DFT results

Compound  System  Method  Remark  Lowest segregation energy relative to the same kind of site in bulk NiSi (negative if bound) [eV]
Cu on the Si site at the (011) twin boundary in MnP-type NiSi  boundary loaded with 1.51 solute atoms per nm²  DFT-r2SCAN  not checked against measurements; the solute's site lies off the boundary plane  0.10